Simulation summary

According to TM, hexagonal CoFeSi in P63/mmc has a density of electronic states g(E) within roughly 0.2 eV on either side of the Fermi level of 0.922 states/eV per atom, an electron spin polarization in an energy window around EF of -40.66 % and a maximum spin magnetic moment on a single atom of 2.162 Bohr magnetons. At the BLYP level, LaPdSi2 in Cmcm (+2.25% biaxial strain in the (001) plane) shows a computed VBM–CBM gap of 0.00 eV. According to LDA, Mn2Ga2S5 in P-3m1 (spins ferromagnetic) has a density of electronic states g(E) within roughly 0.4 eV on either side of the Fermi level of 0.317 states/eV per atom, an electron spin polarization in an energy window around EF of 4.07 % and a maximum spin magnetic moment on a single atom of 3.959 Bohr magnetons. According to HSE, monoclinic ordered Hf0.25Zr0.25Ti0.5O2 in Pm has a computed smallest direct gap of 5.016 eV. According to r²SCAN, tetragonal Fe2WTa3 in P4/mmm has a magnetic moment per atom of 0.35 μ_B/atom. At the MACE-MPA-0+D3(BJ) (machine-learned potential) level, Cu3NbSeTe3 in R3m shows a Hill shear modulus of 23.29 GPa, an aggregate Young's modulus Y (VRH) of 56.71 GPa, an elastic stiffness constant C11 of 70.29 GPa, an elastic stiffness constant C12 of 21.37 GPa, an elastic stiffness constant C13 of 15.40 GPa and an elastic stiffness constant C33 of 58.03 GPa. According to PET-OMat-S (machine-learned potential), Mn16PbGe in C2/m has a compression modulus of 175 GPa. According to GGA-PBEsol, Ni4Cu3Zn in I4/mmm (-2.4% biaxial strain in the (100) plane, other dimensions held) has a computed VBM–CBM gap of 0.00 eV. According to r2SCAN+D3(BJ), C24H12B2N4S4 in P-1 (remark: without LO-TO splitting) has an ω_max(Γ) of 3212 cm-1. At the r²SCAN level, rhombohedral SnCr2NiO6 in R3 shows a maximum spin magnetic moment on a single atom of 2.905 Bohr magnetons. According to r²SCAN, tetragonal Li2MgSiS4 in I-42m (cell parameters taken from MgLi2SiSe4) has an E_onset (α = 10 μm⁻¹) of 4.248 eV, a reflectance R at λ = 589 nm of 12.82 %, a RI at 589 nm of 2.115, an imaginary part of the refractive index at 589 nm of 0.000, a RI at 193 nm of 2.272 and an imaginary part of the refractive index at 193 nm of 1.116. According to GGA-PBEsol, monoclinic V2MnS2Se2 in C2/m (UUD spin structure) has a density of electronic states g(E) within roughly 0.4 eV on either side of the Fermi level of 0.892 states/eV per atom, an electron spin polarization in an energy window around EF of -6.17 %, a maximum spin magnetic moment on a single atom of 2.511 Bohr magnetons and an energy relative to the ferromagnetically initialized state of 54.93 meV per Mn atom. According to LAK, tetragonal AlAuZr2 in I4/mmm has a density of electronic states g(E) within roughly 0.2 eV on either side of the Fermi level of 0.881 states/eV per atom and an average band velocity magnitude at EF of 3.929 10⁵ m/s. According to HSE, cubic SnRhTiLi in F-43m (cell parameters taken from LiZrRhSn) has a computed VBM–CBM gap of 1.45 eV. According to r²SCAN, AuPbBi in F-43m (remark: doubtful: the k-mesh, or the interpolation on it, may be too coarse) has an average band velocity magnitude at EF of 8.009 10⁵ m/s. According to SevenNet-l3i5 (machine-learned potential), monoclinic Ni3Fe2Co2 in Cm has a compression modulus of 179 GPa.